formula, space group, system, theory, remark, result
methylated amorphous SiO2 with 2.8 Si-CH3/nm² and 1.4 OH/nm² (model of SiOCH), -, "reaction O-H* + Ru(tmm)(CO)3 → O-Ru(CO)3(tmm·H)* (Ru(tmm)(CO)3 = tricarbonyl(trimethylenemethane)ruthenium) at a full inhibitor layer of butanoic acid (bound by nPrCOOH + OH* → C4H7O2* + H2O; 0.7 per nm²), surface cell area 1.45 nm², p = 10 Pa", transition-state theory on rev-vdW-DF2//r2SCAN+rVV10, "not checked against measurements; one patch of a glass that a learned potential made; the product can fall back, so it assumes a further step that takes 1 s; the slab may have a lower form; with estimated vibrations", "common logarithm of the net per-site reaction rate in s⁻¹ at 150 °C, competition from other reactions ignored -29.2; common logarithm of the net per-site reaction rate in s⁻¹ at 250 °C, competition from other reactions ignored -26.3; common logarithm of the net per-site reaction rate in s⁻¹ at 350 °C, competition from other reactions ignored -24.3"
amorphous In-Zn oxide (In:Zn = 1:1), -, "In atom (bonded to 5 O; 3.89 Å from the defect) at interstitial H (charge -1; as a hydroxyl; nearest metals In at 2.6 Å, In at 2.7 Å, In at 2.7 Å, Zn at 2.9 Å and Zn at 3.1 Å)", r²SCAN, "such values missed their lab check, which had only other elements; a learned potential made the glass; metals trap two of the electrons, and in HSE06 such forms are almost never as stable as charge +1; includes a lasting rearrangement of the glass", nuclear quadrupole interaction constant C_Q(¹¹⁵In) -231 MHz; quadrupolar asymmetry 0.52
Ni, Fm-3m, "solute Au on the (111) surface, unreconstructed, with the B step (close-packed, with a triangular microfacet), on the vicinal (332) surface with terraces 11.3 Å wide, one Au per 7.3 Å of step, with Au as an adatom on the terrace, in an hcp hollow", GGA-PBEsol, -, perpendicular distance d⊥ above the bulk-terminated terrace 2.01 angstrom; shortest gold-nickel distance 2.49 angstrom
theta-aluminum oxide, -, "(V_Al + V_O) complex, charge +2, spin 3/2, on the Al site with 4 O at a mean 1.77 Å and the O site with 3 Al at a mean 1.83 Å, about Cs symmetry, nucleus: Al with 4 O at 1.76 to 1.79 Å, 5.98 Å from the atom with the most spin, mean of 2 alike", HSE, the ground state is unsure; the isotropic part lacks core polarization, ²⁷Al isotropic hyperfine coupling constant -4.69 MHz; axial hyperfine coupling constant b of ²⁷Al with A∥ = a + 2b 0.34 MHz